Calculated properties

gaseous HfCl3(dmp)⁻ (doublet, anion of: trichloro(3-dimethylaminopropyl)hafnium) was studied in ωB97X-D3(BJ), where its C-Hf-N bond angle equals 75 degrees, its smallest Cl–Hf–Cl valence angle equals 98 degrees, its θ_max(Cl–Hf–Cl) equals 125 degrees, its smallest chlorine–hafnium–nitrogen angle equals 81 degrees and its widest Cl–Hf–N angle equals 153 degrees.